Ca$_2$SF$_2$ (P-3m1) by r²SCAN -> single-crystal elastic constant C11 118 GPa, single-crystal elastic constant C12 41.5 GPa, single-crystal elastic constant C13 51.0 GPa, single-crystal elastic constant C33 136 GPa, single-crystal elastic constant C44 51.4 GPa, single-crystal elastic constant C14 1.1 GPa
H$_2$S (Pbcm) by r²SCAN+rVV10 -> heat of formation -0.18 eV atom⁻¹